Crystal; Space group; Case; Method; Remark; Result
sodium hexafluorogallate (Na3GaF6); R-3; Zn atom occupying a Ga lattice site, 1/4 substitution; PBEsol; -; "total spin magnetic moment of the cell 1 μ_B; largest local spin magnetic moment μ_spin 0.265 μ_B"
Sr2MnS2F2; P-4m2; Cr atom occupying a Mn lattice site, 1/4 substitution; EV93; -; "total spin magnetic moment of the cell 1 μ_B; largest local spin magnetic moment μ_spin 4.143 μ_B"
Li3NbO4; I-43m; As substituting for O (next to 5 Li and 1 Nb), 1 in 16; LDA; -; "total spin magnetic moment of the cell 0.999 μ_B; largest local spin magnetic moment μ_spin 0.335 μ_B"
Sr2SiS4; P21/m; Bi substituting for S (site 2 of 3), 1 in 16; r²SCAN; -; "total spin magnetic moment of the cell 1 μ_B; largest local spin magnetic moment μ_spin 0.277 μ_B"
ordered In0.25Ga0.75Te0.75Se0.25; P3m1; As atom occupying a Se lattice site, 1/4 substitution; LDA; doubtful; "total spin magnetic moment of the cell 0.001 μ_B; largest local spin magnetic moment μ_spin 0.000 μ_B"
Ba3W2O9; R-3c; Lu atom occupying a Ba lattice site, 1/6 substitution; PBEsol; -; "total spin magnetic moment of the cell 1 μ_B; largest local spin magnetic moment μ_spin 0.128 μ_B"
monoclinic NaOH; P21/m; neutral H vacancy, 24-atom cell; r²SCAN; -; total spin magnetic moment of the cell 1 μ_B
RbBeCl3; Cmc21; neutral H interstitial, 30-atom supercell; PBEsol+D3(BJ); -; "total spin magnetic moment of the cell 1 μ_B; largest local spin magnetic moment μ_spin 0.224 μ_B"